Calculated properties

hydroxylated monoclinic HfO2(-111), with 2.3 terminal OH and 2.3 bridging OH per nm², C atom (in C12H15HfO; bonded to 3 H and C; one of 2 alike) of the adsorbed product of the step O-Hf(MeCp)2(OMe)* + H2O → O-Hf(MeCp)2(OH)* + MeOH (earlier: Hf(MeCp)2Me(OMe) binds at O-H and loses Me as CH4), coverage 0.76 per nm² by HSE06 ΔSCF on r2SCAN+rVV10 geometries (remark: not checked against measurements; the product may have lower forms) => core-level C 1s binding-energy shift (relative to C bonded to 3 H and C in gaseous Hf(MeCp)2Me(OMe)) -0.13 eV
reaction Cu(iPr-amd)* + H* → Cu* + HiPr-amd* on Al-terminated θ-CuAl2(001) precovered with 16.4 H per nm², 1.83 nm² cell, HiPr-amd: N,N'-diisopropylacetamidine, iPr-amd: N,N'-diisopropylacetamidinate by rev-vdW-DF2 (remark: the barrier may be too high, as the path starts above the reactants' lowest state; the surface itself rearranges; the layer rearranges into a higher form than its reference, and a lower one may exist; may include a further rebuilding of the surface; the barrier may be too low, as DFT didn't follow the whole path) => Cu-N distance in the transition state (breaking bond) 2.25 Å, N-H distance in the transition state (forming bond) 1.53 Å, magnitude of the transition state's imaginary frequency (rigid slab) 1227 cm-1, net Bader charge on the adsorbate in the transition state -1.23 e, zero-point correction to the forward barrier -0.07 eV
HF-induced rupture of the Zn–O bond of Zn(OH)(H2O)2–OGa(OH)2(H2O) in aqueous medium (cluster representing an oxide of In, Ga, Zn or Sn, like IGZO or ITO), 3 additional explicit waters, etchant concentration 1 mol/L, via initial coordination of the entering group to the metal by ωB97M-V/SMD//B3LYP-D4 (remark: this method missed its lab check; the metal has fewer neighbors than in many solids, so may react far more easily than its film; the metal may hold too few waters; ωB97M-V's barriers on metals are below measured ones; forms with a further bridge, which can be much lower, were left out) => gas-phase electronic part of the Gibbs energy barrier at 25 °C 44.0 kJ/mol, continuum solvation part of the Gibbs energy barrier at 25 °C -20.7 kJ/mol, zero-point part of the Gibbs energy barrier at 25 °C 4.0 kJ/mol, thermal enthalpy part of the Gibbs energy barrier at 25 °C -2.7 kJ/mol, entropic (-TΔS) part of the Gibbs energy barrier at 25 °C 6.0 kJ/mol
Sr/Ti co-substituted AlN in the layered hexagonal phase, kept flat, with cation-site fractions of 12.5% and 12.5%, respectively, no applied stress, one SQS realization with cell contents Al36Sr6Ti6N48 by r2SCAN+rVV10 => volume per cation site 22.17 Å³, c/a ratio 1.215